Simulation summary

Task: estimate the r2SCANh result for Ba2SnPoO6 (space group I4/m).
Answer: cell volume per atom 15.4 Å^3/atom